Computed values

At the GGA-PBEsol level, Al substituting for Si at the (101) twin boundary in MnP-type NiSi (one solute atom per 1.01 nm²) (remark: not checked against measurements) shows a minimum segregation energy over all sites, relative to a substitutional site in bulk NiSi (negative if bound) of -0.14 eV.